Simulation summary

With TPSS, we obtain for InGaAs2 [R-3m] a N(E) within ~0.2 eV of E$_F$ of 0.574 states/eV per atom and an average v$_F$ of 7.458 10⁵ m/s. With PBE, we obtain for WCrB$_8$ [C2/m, monoclinic] ((001) biaxial strain, ε$_∥$ = +3.6%, ε$_⊥$ = 0) a N(E) within ~0.2 eV of E$_F$ of 0.138 states/eV per atom, a ΔE vs. the undeformed cell of 41.29 meV atom⁻¹ and a ⟨σ$_∥$⟩ (tension positive) of 21.29 GPa. With PBE, we obtain for Ni$_3$Ag$_3$Bi$_2$ [Pm, monoclinic] (in the unit cell of Ni$_3$Ag$_3$Sn$_2$) a N(E) within ~0.2 eV of E$_F$ of 0.514 states/eV per atom. With PBEsol, we obtain for Sr$_2$HfMnO$_6$ [P4/mmm, tetragonal] (P = 5 GPa) (remark: not the ground state; doubtful) a N(E) within ~0.2 eV of E$_F$ of 0.125 states/eV per atom and a degree of spin polarisation around E$_F$ of 95.73 %. With PBE, we obtain for BaSrNb$_2$O$_6$ [P4/mmm, tetragonal] (remark: doubtful) a N(E) within ~0.2 eV of E$_F$ of 0.252 states/eV per atom. With r2SCAN+rVV10, we obtain for SnReSe4 [P2/m] (at 0.5 GPa) a N(E) within ~0.2 eV of E$_F$ of 0.482 states/eV per atom, a degree of spin polarisation around E$_F$ of -15.84 % and a largest single-site spin moment (m$_{max}$) of 0.647 Bohr magnetons. With LDA (VWN), we obtain for TiTaSiGe [Pmmm] (-3% biaxial strain in the (010) plane, other dimensions held) a N(E) within ~0.2 eV of E$_F$ of 0.445 states/eV per atom. Calculations on WMoPt$_2$ [Pm, monoclinic] with r2SCAN yield a N(E) within ~0.2 eV of E$_F$ of 0.713 states/eV per atom.